Sr2In2O5 in P4/mmm by HSE06 hybrid DFT => computed smallest direct gap 2.696 eV
tetragonal ordered Ba0.25Sr0.75NiSi in I4mm, #107, +0.75% isotropic strain within the (100) plane by PET-OMAD-S (machine-learned potential) (remark: without LO-TO splitting) => highest zone-center phonon frequency 359 cm-1
F in R-3m, at 4.5 GPa by PBEsol+D3 (remark: without LO-TO splitting) => highest zone-center phonon frequency 995 cm-1
Ta2MoZn in P4/mmm by DFT (PBEsol) (remark: without LO-TO splitting) => highest zone-center phonon frequency 241 cm-1